Computed values

[r2SCAN+rVV10] clean GaSb (110), reaction Si2H6(g) → SiH3* + SiH3* (dissociative adsorption; SiH3 goes to the Sb atom and SiH3 to the Ga atom) at two bonded surface atoms (bare Ga and bare Sb), 1.58 nm² cell: Bader partial charge of the reacting antimony atom at the transition state = -0.35 e, Bader partial charge of the reacting gallium atom at the transition state = 0.47 e